Calculated properties

compound  system  method  transition-state interatomic distance of the Si–H bond made in the reaction [Å]  TS bond length of the Si–H bond that is cleaved [Å]  lower bound on the imaginary frequency of the transition state [cm^-1]
2×1 reconstructed (001) surface of 3C-SiC covered with H  reaction SiH3(g) + H* → SiH4(g) (abstraction by a radical) at a surface Si atom, A = 1.52 nm² per surface cell  r²SCAN+rVV10  1.86  1.66  554